Calculated properties

[DFT (LDA)] tetragonal tin monoxide, (001) plane strained biaxially by +1.6%, remaining dimensions unchanged (remark: doubtful: the gap is so narrow that the bands may be crossed or inverted): calculated minimum vertical band gap = 1.830 eV [experiment: unstrained SnO (P4/nmm): smallest direct gap = 2.27 eV]
[DFT-PBEsol] hexagonal-diamond Ge (P63/mmc) (remark: doubtful: the k-mesh, or the interpolation on it, may be too coarse): lowest optical-branch frequency at the BZ center (negative for an imaginary mode) = 49.03 cm^-1
[SCAN] monoclinic PtNiGe2 (P2_1/m), -0.5% equibiaxial strain in (001): volume = 14.5 Å^3/atom
[PET-MAD-S 1.6 (machine-learned potential)] In2Ga3PSb4 (R3m): lowest optical-branch frequency at the BZ center (negative for an imaginary mode) = 29.31 cm^-1
[HSE06@PBE] Al5P4As (I-4), -2% biaxial strain in the (001) plane: calculated minimum vertical band gap = 2.428 eV
[DFT-PBEsol] tetragonal Hf3SnO8 (P4/mmm): calculated minimum vertical band gap = 1.488 eV
[DFT-PBEsol] TiNb3Co8 (P-4m2): volume = 12.0 Å^3/atom
[LAK] Co6ZrSiGe5 (P6mm), +3% biaxial strain in the (0001) plane, other dimensions held (remark: doubtful: the average over energy may be far from the value at the Fermi level itself, and can even change the other way): density of states N(E) averaged over approximately EF ± 0.4 eV = 0.536 states/eV per atom
[DFT-PBE] orthorhombic HfMoN2 (Pmmn): calculated VBM–CBM gap = 0.00 eV
[revPBE] monoclinic CrTiCN (Cm): magnetic moment = 0.00 μB per atom
[DFT-r2SCAN] cubic NaLaZr2O6 (Fm-3m): volume = 14.0 Å^3/atom
[DFT-PBE] orthorhombic ZrTiSi4 (F222): volume = 15.5 Å^3/atom